Calculated properties

When rhombohedral LuNiCuZn [R3m] is calculated with r2SCAN+rVV10, the formation energy per atom is -0.30 eV atom⁻¹.
When rhombohedral ordered PbS₀.₂Se₀.₄Te₀.₄ [R3̄m] is calculated with r2SCAN meta-GGA, the formation energy per atom is -0.60 eV atom⁻¹.